Calculated properties

1. zinc-blende aluminium phosphide [F-43m], biaxially strained by +1.6% in the (001) plane: PBE+D3(BJ) mean electron mass 0.34 m_e
2. ReWSe₄ [P-6m2]: PBE+D3(BJ) volume 19.6 Å³/atom
3. Co₂TiZrSb₂ [P-4m2]: DFT-LDA volume 17.0 Å³/atom
4. Sn3Si [P-4m2], -4.5% biaxial strain in the (100) plane: r2SCAN meta-GGA calculated band gap 0.00 eV
5. AuInSn3 [Cc], -1.5% uniaxial strain along [001]: GGA-PBE volume 26.1 Å³/atom
6. PbNbSrBaO₆ [Pmmm]: MACE-MPA-0 (machine-learned potential) lowest optical phonon at the zone centre (negative if imaginary) -220.6 cm⁻¹
7. Ir₅Ru [C2/m], [001] axis strained uniaxially by -1.2%: r2SCAN meta-GGA lattice constant a 4.692 Å, lattice constant b 8.162 Å, lattice constant c 4.637 Å, density 21.02 g/cm³, mean distance to the nearest neighbour 2.684 Å, shortest distance from Ru to its first shell of neighbours 2.682 Å
8. W₄SSe₇ [P3m1], biaxially strained by +2.4% in the (0001) plane: PBE+D3(BJ) strain normal to the (0001) plane -0.881 %